Simulation summary

Compound & Symmetry & Case & Functional & Remark & Result \\
\hline
Ba$_{3}$In$_{2}$As$_{2}$P$_{2}$ & Cm, #8 & - & r2SCAN & - & CBM effective mass 0.34 m_e \\
BaCaIr2O8 & C2 & - & MACE-MPA-0 (machine-learned potential) & - & volume per atom 16.1 Å³/atom \\
KCdBiCl$_{6}$ & P312, #149 & (11$\bar{2}$0) surface plane, 6.9 Å film & AM05 & - & VBM depth below vacuum 7.03 eV \\
Ga$_{5}$AlSb$_{6}$ & Pmm2, #25 & neutral oxygen interstitial defect, 24-atom cell & r2SCAN & - & largest displacement magnitude among host-lattice atoms 0.552 Å \\
ordered Mg$_{0.5}$Hg$_{0.5}$S & Cm, #8 & (0 1 0) surface plane, 9.4 Å film & PET-OMAD-S (machine-learned potential) & doubtful: the cell's symmetry or starting geometry may have kept it from a lower structure & γ$_{surf}$ 0.42 J m-2 \\
ordered Sn$_{0.4}$Ge$_{0.6}$Te & R3m, #160 & - & r²SCAN+rVV10 & - & unit-cell parameter a 4.283 Å; unit-cell edge length c 54.90 Å \\
Ni$_{2}$Cu$_{4}$Al$_{9}$ & P$\bar{3}$m1, #164 & - & MS2 & - & density of states N(E) averaged over approximately E$_{F}$ ± 0.4 eV 0.227 states/eV per atom \\
Ba$_{2}$CaRuO$_{6}$ & Fm$\bar{3}$m, #225 & - & LDA & not the ground state; doubtful & ΔE$_{f}$ -2.72 eV/atom \\
CaY$_{2}$GaO & P4/mmm, #123 & - & r2SCAN & - & volume per atom 20.8 Å³/atom \\
Ta2NbWSi8 & P2/m & - & r²SCAN+D3(BJ)+SOC & - & density of states N(E) averaged over approximately E$_{F}$ ± 0.4 eV 0.223 states/eV per atom \\
ScAg$_{2}$GaS$_{4}$ & I$\bar{4}$, #82 & - & PBEsol & - & unit-cell parameter a 5.624 Å; unit-cell edge length c 11.17 Å \\
B2 PdCu & - & copper-site hafnium, 25% Hf & WC+SOC & doubtful: the average over energy may be far from the value at the Fermi level itself, and can even change the other way & density of states N(E) averaged over approximately E$_{F}$ ± 0.4 eV 0.389 states/eV per atom \\
ordered Cd$_{0.25}$Hg$_{0.75}$S & Amm2, #38 & - & Stillinger-Weber (force field) & - & volume per atom 27.2 Å³/atom \\
Nb$_{4}$Pd$_{5}$ & I4/mmm, #139 & neutral vacancy on the niobium sublattice, 27-atom cell & r²SCAN+SOC & - & density of states N(E) averaged over approximately E$_{F}$ ± 0.4 eV 0.802 states/eV per atom \\
LaAuAsH & P3m1, #156 & - & r2SCAN & doubtful: it includes the strain energy of another functional's geometry & ΔE$_{f}$ -0.91 eV/atom \\
CsK$_{2}$CdF$_{5}$ & Immm, #71 & neutral vacancy on the fluorine sublattice (next to 1 Cd), 36-atom cell & r2SCAN & - & largest displacement magnitude among host-lattice atoms 0.361 Å \\
CrPd6Ga & P4/mmm & Co substituting for Pd (next to 4 Cr and 8 Pd), 1 in 24 & r2SCAN & - & density of states N(E) averaged over approximately E$_{F}$ ± 0.4 eV 0.841 states/eV per atom; spin polarisation near the Fermi level 33.65 %; net spin magnetisation per cell 14.89 μB; maximum local spin moment 3.248 μB \\
V$_{4}$InC$_{2}$As & P$\bar{6}$m2, #187 & vanadium-site chromium (site 2 of 2), 1 in 16 & PBEsol & - & ΔE$_{sub}$ 0.85 eV \\
Au5Cu4 & - & (001) film, about 7 Å thick & r2SCAN & - & density of states N(E) averaged over approximately E$_{F}$ ± 0.2 eV 0.232 states/eV per atom \\
Cd$_{3}$Hg$_{3}$SeTe$_{5}$ & P3m1, #156 & mercury-site zinc (next to 1 Se and 3 Te), 16.7% Zn & LDA & - & calculated energy gap between occupied and unoccupied states 0.000 eV \\
YH6Cu3O6Cl3 & P-3m1 & S substituting for Cl (14-fold site), 1 in 6 & r²SCAN+D3(BJ) & not the ground state; doubtful: the run may have ended in a false, metastable or unconverged electronic or spin state & calculated maximum gap around the Fermi energy 2.007 eV \\
cobalt(II) fluorosulfate (CoS$_{2}$O$_{6}$F$_{2}$) & P$\bar{3}$, #147 & ultrathin sheet, 2 layers & rVV10 & - & net spin moment 0.27 Bohr magnetons per atom \\
ordered Sc$_{0.25}$In$_{0.25}$Al$_{0.5}$N & P3m1, #156 & (11$\bar{2}$0) surface plane, 5.0 Å film & LDA & - & EA 3.90 eV \\
ScCo$_{2}$NiC & P4/mmm, #123 & neutral antisite carbon on the nickel sublattice, 30-atom cell, from the pure elements & r²SCAN+rVV10 & - & ΔE$_{f}$ 1.31 eV \\